Calculated properties

Within ωB97M(2)//PBE0-D3(BJ), the gas-phase reaction ZnCl(NHtBu) → ZnCl(NH2) + Me2C=CH2 (remark: not checked against measurements) is found to have an activation enthalpy at 298 K (one step) of 282.1 kJ/mol.

Within r²SCAN-D4//ωB97X-D3(BJ), the gas-phase reaction WF6 + SiH(OSiH3)3 → WHF5 + SiF(OSiH3)3 (second reactant: a molecular model of a hydride; surface modeled: silica) (remark: not checked against measurements) is found to have an activation enthalpy at 298 K (from separated reactants, singlet path) of 83.8 kJ/mol.

Within r²SCAN-D4//PBE0-D3(BJ), the gas-phase reaction TiCpH(OMe)2 → TiCp(OMe) + MeOH (remark: not checked against measurements; the saddle lies below the separated products; the products need a change of spin) is found to have an activation enthalpy at 298 K (one step) of 226.6 kJ/mol.

the gas-phase reaction Bi(NEt2)3 + H2O → Bi(NEt2)2(OH) + HNEt2 was studied in PBE0-D3(BJ) (remark: not checked against measurements; the reactants first form a complex; the barrier from the reactants' complex may be much higher), where its activation enthalpy at 298 K (one step, from separated reactants) equals -9.1 kJ/mol and its activation entropy at 298 K and 1 bar (one step, from separated reactants) equals -157 J/(mol K).

the gas-phase reaction Nb(OEt)5 + H2 → NbH(OEt)4 + EtOH was studied in CCSD(T)//PBE0-D3(BJ) (remark: not checked against measurements; the saddle lies below the separated products), where its activation enthalpy at 298 K (one step, from separated reactants) equals 110.1 kJ/mol.

Within PBE0-D3(BJ)//ωB97X-D3(BJ), the ligand-exchange pathway from WCl6 + SiH2Cl2 to WHCl5 + SiHCl3 in the gas phase (remark: not checked against measurements) is found to have an activation enthalpy at 298 K (from separated reactants, singlet path) of 86.2 kJ/mol.

the ScBr2 + HBr abstraction channel of the gas-phase H + ScBr3 reaction was studied in CCSD(T)//ωB97X-D3(BJ) (remark: the same calculation in ωB97M-V missed its lab check on activation energies; the saddle lies below the separated products; its basis overbinds saddles with such heavy atoms, so the barrier is probably too low), where its activation enthalpy at 298 K (from separated reactants, doublet path) equals 14.2 kJ/mol.

the gas-phase addition of HCl to RuOF4 to form Ru(OH)ClF4 was studied in ωB97M-V//ωB97X-D3(BJ) (remark: not checked against measurements; a structure keeps a stray imaginary mode; spin-contaminated), where its activation enthalpy at 298 K (from separated reactants, singlet path) equals 160.3 kJ/mol.